Computed values

Task: estimate the r²SCAN result for rhombohedral Rb₆TiF₁₂ (R-3).
Answer: first-neighbor distance r(Ti–F) 1.88 Å, nearest-neighbour F–F distance 2.36 Å and first-neighbor distance r(Rb–F) 2.71 Å

Q: What does r²SCAN give for monoclinic ZnSnF₄ (C2/c)?
A: The mean atomic volume is 17.1 Å³/atom.

Q: What does r²SCAN give for rhombohedral Ba₂AlRuO₆ (R-3m)?
A: The modulus of rigidity is 69.6 GPa, the E is 178 GPa, the negative ratio of transverse to axial strain is 0.28, the D_calc is 6.35 g cm⁻³, the bulk modulus of elasticity is 137 GPa and the universal anisotropy factor A_U is 0.48.

Q: What does r²SCAN+rVV10 give for monoclinic Y₆Te₃Se₂S (C2/m)?
A: The electric field gradient (EFG) V_zz at selenium nuclei is -2.01 ×10²¹ V/m², the EFG asymmetry parameter η at the Se site is 0.22, the electric field gradient (EFG) V_zz at sulfur nuclei is -0.42 ×10²¹ V/m², the EFG asymmetry parameter η at the S site is 0.60, the modulus of the sulfur nuclear quadrupole coupling e²Qq/h is 0.713 MHz and the highest ν_NQR(S) is 0.377 MHz.

Q: What does r²SCAN shifted to the HSE06 gap give for Ba(BrO3)2 (C2/c)?
A: The refractive index at 589 nm at 16° to the c axis is 1.73, the index of refraction for b-polarized light (589 nm) is 1.74 and the refractive index at 589 nm for light polarized at 56° to a is 1.86.

Task: estimate the r²SCAN result for monoclinic ZrTi₃Si₄ (Pm).
Answer: modulus of rigidity 101 GPa, E 249 GPa, negative ratio of transverse to axial strain 0.23, D_calc 4.64 g cm⁻³, bulk modulus of elasticity 151 GPa and universal anisotropy factor A_U 0.34

Task: estimate the r²SCAN result for monoclinic Hf₂ZnGe₂ (C2/m).
Answer: volume-specific absorption cross-section σ_abs/V of a small sphere in H₂O (400–700 nm) 12 μm²/μm³ and volume-specific absorption cross-section σ_abs/V of a small sphere in H₂O (700–1350 nm) 4.5 μm²/μm³

Q: What does r²SCAN+rVV10 give for monoclinic C₁₀H₅F₅Fe (P2₁/m)?
A: The electron effective mass m_e* along the a direction is 0.87 m_e and the effective mass of electrons along the crystallographic b axis is 29 m_e.

Q: What does r²SCAN give for rhombohedral RbNF₆ (R-3)?
A: The energy above hull (E_hull) is 256 meV/atom, the crystal binding energy relative to isolated atoms is 2.14 eV/atom and the D_calc is 3.28 g cm⁻³.

Task: estimate the r²SCAN result for trigonal NaAgIrF₆ (P-31c).
Answer: net magnetic moment μ 0.11 μB/atom

Task: estimate the r²SCAN+rVV10 result for cubic Rb₂GeBr₆ (Fm-3m).
Answer: energy separation between the two highest valence bands 0.00 eV

Q: What does r²SCAN give for tetragonal La₂Rh₃AgAs₄ (P-4m2)?
A: The K_0 is 126 GPa.

Task: estimate the r²SCAN+U+rVV10 shifted to the HSE06 gap result for trigonal TlCeVCl₆ (P-31c).
Answer: direct absorption onset at α = 1 μm⁻¹ 4.31 eV, calculated energy difference ΔE (absorption onset minus band gap) 0.56 eV, direct absorption onset at α = 10 μm⁻¹ 4.35 eV, direct contribution to the absorption coefficient at 589 nm 0.00 per μm and theoretical maximum power conversion efficiency of a 0.5 μm thick solar cell from direct absorption 0.0 %

Task: estimate the r²SCAN result for orthorhombic LaYPdAu (Amm2).
Answer: first-neighbor distance r(La–Pd) 2.91 Å, first-neighbor distance r(Pd–Au) 2.99 Å and first-neighbor distance r(Y–Au) 3.02 Å

Q: What does r²SCAN give for cubic MgZrPtZn (F-43m)?
A: The modulus of rigidity is 45.7 GPa, the E is 123 GPa, the negative ratio of transverse to axial strain is 0.34, the D_calc is 9.09 g cm⁻³, the bulk modulus of elasticity is 128 GPa and the universal anisotropy factor A_U is 1.2.

Task: estimate the r²SCAN+rVV10 result for monoclinic Sr₂SnI₆ (C2/m).
Answer: density of states effective mass of holes 1.9 m_e, effective valence band density of states (300 K) 6.4e+19 cm^-3 and energy separation between the two highest valence bands 0.89 eV

Task: estimate the r²SCAN+rVV10 result for tetragonal Ca₄Pd₃Sb₈ (P-4m2).
Answer: density of states at the Fermi level 0.51 per eV per atom

Q: What does r²SCAN give for Ca3Pt3In (Cmcm)?
A: The width of the hyperbolic frequency range is 0.00 eV and the ⟨ε_2^inter⟩ (800–2500 nm) is 33.

Q: What does r²SCAN give for tetragonal VMn₅Al₄ (P4/mmm)?
A: The local magnetic moment on V is -1.91 Bohr magnetons.

Task: estimate the r²SCAN result for orthorhombic LaPtGa (Pnma).
Answer: average Bader volume per La atom 21.2 Å³, average Bader volume per Pt atom 26.6 Å³ and average Bader volume per Ga atom 16.9 Å³

Q: What does r²SCAN give for rhombohedral TaNb₃(PO₄)₆ (R3)?
A: The average Ta Bader charge is 3.17 e, the average Nb Bader charge is 2.81 e, the average P Bader charge is 3.92 e and the average O Bader charge is -1.46 e.

Task: estimate the r²SCAN result for Heusler YPd₂Pb.
Answer: stiffness matrix element C11 129 GPa, stiffness matrix element C12 94.2 GPa and stiffness matrix element C44 29.3 GPa

Task: estimate the r²SCAN result for tetragonal SrPdAuGe₂ (I-4m2).
Answer: bare plasma frequency ω_pl 5.23 eV, v_F,rms 6.85 ×10⁵ m/s, product of resistivity and mean free path 13.5 ×10⁻¹⁶ Ω m², smallest principal plasma frequency 4.91 eV, plasma frequency along the direction where it is highest 5.82 eV and ρλ product along the best axis 12.0 ×10⁻¹⁶ Ω m²

Task: estimate the r²SCAN+SOC result for monoclinic Re₂OF₈ (C2/m).
Answer: valence-band spin splitting Δ_v 0.00 meV, spin-splitting parameter α of the valence band 0.00 eV Å, conduction-band spin splitting 0.00 meV and spin-splitting coefficient α for conduction electrons 0.00 eV Å

Q: What does r²SCAN give for tetragonal Sr₂Zn₄InAl₃ (P-4m2)?
A: The volume-specific absorption cross-section σ_abs/V of a small sphere in H₂O (400–700 nm) is 14 μm²/μm³ and the volume-specific absorption cross-section σ_abs/V of a small sphere in H₂O (700–1350 nm) is 7.6 μm²/μm³.

Q: What does r²SCAN+rVV10 give for rhombohedral Na₂LiSbCl₆ (R3)?
A: The conduction-band effective mass is 2.30 m_e.

Task: estimate the r²SCAN result for W3FeB4 (Pmm2).
Answer: largest local spin moment inside an integration sphere 2.42 Bohr magnetons

Task: estimate the r²SCAN+U result for triclinic Cu₂CoSeO₆ (P-1).
Answer: energy offset ΔE to the next same-spin valence band 0.05 eV

Q: What does r²SCAN+rVV10 give for Cs3TmSc2Te6 (C2/m)?
A: The hole effective mass along [100] is 0.34 m_e, the effective hole mass parallel to b is 0.34 m_e and the effective hole mass along the ab-plane normal is 3.0 m_e.

Q: What does r²SCAN+rVV10 shifted to the HSE06 gap give for monoclinic CsLiLaCl₅ (C2/c)?
A: The refractive index at 589 nm at 16° to the c axis is 1.63, the refractive index at 589 nm for light polarized at 36° to a is 1.65 and the index of refraction for b-polarized light (589 nm) is 1.66.

Task: estimate the r²SCAN result for hexagonal Mg₂CuZn₃ (P6₃/mmc).
Answer: unscreened Drude plasma energy 6.53 eV, minimum Drude plasma frequency over polarization directions 5.99 eV, position of the lowest plasmon resonance 12.34 eV, −ε′/ε″ (633 nm) 0.84, solar absorptance α_s (opaque) 23 % and VLT (10 nm film) 16 %

Q: What does HSE06 give for rhombohedral K₃Sr₃OsO₈ (R-3m)?
A: The calculated E_g^dir is 1.32 eV.